{"compound": "Au6 Mg2 Pd1", "space_group": "C2/m", "system": "lead substituting for magnesium (Pb_Mg), substitution level 1/8", "method": "GGA-PBEsol", "electronic density of states near the Fermi level (within about 0.4 eV) [states/eV per atom]": 0.291}
{"compound": "Mg5La6Ag", "space_group": "Cmmm", "method": "HSE06", "electronic density of states near the Fermi level (within about 0.4 eV) [states/eV per atom]": 0.857}
{"compound": "Pd5 Sc4 Zr1", "space_group": "P4/mmm", "system": "magnesium substituting for scandium (Mg_Sc) (site 2 of 2), 25% Mg-doped", "method": "rMS-RPBEl", "electronic density of states near the Fermi level (within about 0.4 eV) [states/eV per atom]": 0.675}
{"compound": "Zr2VFe3", "space_group": "R-3m", "system": "W substituting for Zr, 1 in 8", "method": "r²SCAN", "remark": "doubtful", "electronic density of states near the Fermi level (within about 0.4 eV) [states/eV per atom]": 0.772, "spin polarization ratio near the Fermi energy [%]": 18.44, "total magnetization of the cell [Bohr magnetons]": 17.82, "maximum local spin moment [Bohr magnetons]": 2.453}
{"compound": "Cu2 La2 P3", "space_group": "P-1", "method": "SOGGA11", "electronic density of states near the Fermi level (within about 0.4 eV) [states/eV per atom]": 0.166}
{"compound": "MgYCu", "space_group": "P-62m", "system": "Lu substituting for Y, 5.56% Lu", "method": "HSE06", "electronic density of states near the Fermi level (within about 0.4 eV) [states/eV per atom]": 0.703}
{"compound": "B2 VRu", "system": "indium substituting for vanadium (In_V), substitution level 1/16", "method": "HSE06", "electronic density of states near the Fermi level (within about 0.4 eV) [states/eV per atom]": 0.857}
{"compound": "CaAu2Ge2", "space_group": "I4/mmm", "system": "Sb substituting for Ge, 1 in 10", "method": "HSE06", "electronic density of states near the Fermi level (within about 0.4 eV) [states/eV per atom]": 0.246}
{"compound": "Al1 Ga2 Hf2 W1", "space_group": "C2/m", "method": "GGA-PBEsol", "electronic density of states near the Fermi level (within about 0.4 eV) [states/eV per atom]": 0.568, "shear modulus (VRH average) [GPa]": 93.68, "Young's modulus (Voigt–Reuss–Hill average) [GPa]": 234.3, "frequency of the highest optical mode at Γ in the computed cell [cm^-1]": 421.9, "mixing energy relative to Hf2WAl3 and Hf2WGa3 in the R-3m structure [meV atom⁻¹]": -10.01, "isotropic Poisson ratio (VRH)": 0.250}
{"compound": "Pd1 Pt1 Rh1 Sn1", "space_group": "Pmmm", "system": "neutral rhodium-on-tin antisite defect (Rh_Sn), 32-atom host supercell", "method": "r2SCAN+SOC", "electronic density of states near the Fermi level (within about 0.4 eV) [states/eV per atom]": 0.913}
{"compound": "C7 Ge1 Si7 Sn1", "space_group": "R3m", "method": "r2SCAN+SOC", "electronic density of states near the Fermi level (within about 0.4 eV) [states/eV per atom]": 0.086}
{"compound": "Co1 Ge2 Pd1 Si2", "space_group": "R3m", "system": "tin substituting for silicon (Sn_Si) (4-fold site), substitution level 1/8", "method": "HSE06", "electronic density of states near the Fermi level (within about 0.4 eV) [states/eV per atom]": 0.217}
{"compound": "Te6 V1 Zr2", "system": "neutral vacant tellurium site (Va_Te) (next to 3 Zr) in a sheet, 27-atom host supercell", "method": "r²SCAN", "electronic density of states near the Fermi level (within about 0.4 eV) [states/eV per atom]": 0.349, "spin polarization ratio near the Fermi energy [%]": 55.41, "maximum local spin moment [Bohr magnetons]": 2.105}
{"compound": "PtZn2Al", "space_group": "P63/mmc", "system": "neutral Pt-on-Zn antisite, 32-atom cell", "method": "optB88-vdW", "electronic density of states near the Fermi level (within about 0.4 eV) [states/eV per atom]": 0.254}
{"compound": "Ag2 Pt3", "space_group": "P-3m1", "system": "zinc substituting for platinum (Zn_Pt) (next to 3 Ag and 9 Pt), substitution level 1/21", "method": "r²SCAN", "electronic density of states near the Fermi level (within about 0.4 eV) [states/eV per atom]": 0.670}
{"compound": "ScPd5In2", "space_group": "I4/mmm", "system": "neutral Sc-on-In antisite, 32-atom cell", "method": "r²SCAN", "electronic density of states near the Fermi level (within about 0.4 eV) [states/eV per atom]": 0.312}
{"compound": "C15 TaCo2", "space_group": "Fd-3m", "method": "GGA-PBEsol", "electronic density of states near the Fermi level (within about 0.4 eV) [states/eV per atom]": 1.392, "spin polarization ratio near the Fermi energy [%]": -11.04, "maximum local spin moment [Bohr magnetons]": 0.321}
{"compound": "As1 Bi1 Cd2 Cs2", "space_group": "P4mm", "method": "r2SCAN+SOC", "electronic density of states near the Fermi level (within about 0.4 eV) [states/eV per atom]": 0.082}
{"compound": "N1 Sc1 Zr3", "space_group": "Pm-3m", "system": "neutral vacant zirconium site (Vac_Zr), 35-atom host supercell", "method": "HSE06", "electronic density of states near the Fermi level (within about 0.4 eV) [states/eV per atom]": 0.700}
{"compound": "Sr2Ag4Zn3In", "space_group": "C222", "system": "Hg substituting for Zn (8-fold site), 1 in 9", "method": "r²SCAN", "electronic density of states near the Fermi level (within about 0.4 eV) [states/eV per atom]": 0.451}
{"compound": "Pd1 Y1 Zn1", "space_group": "P-62m", "method": "HSE06", "electronic density of states near the Fermi level (within about 0.4 eV) [states/eV per atom]": 0.524}
{"compound": "Al6 Co1 Ni1", "space_group": "P-6m2", "system": "platinum substituting for nickel (Pt_Ni), substitution level 1/4", "method": "vdW-DF", "electronic density of states near the Fermi level (within about 0.4 eV) [states/eV per atom]": 0.348}
{"compound": "MgAg6Bi", "space_group": "P-6m2", "system": "neutral Ag vacancy (site 2 of 2), 24-atom cell", "method": "GGA-PBEsol", "electronic density of states near the Fermi level (within about 0.4 eV) [states/eV per atom]": 0.328}
{"compound": "Hf2 Nb1 O8 Ta1", "space_group": "Cmm2", "method": "GGA-PBEsol", "electronic density of states near the Fermi level (within about 0.4 eV) [states/eV per atom]": 0.537}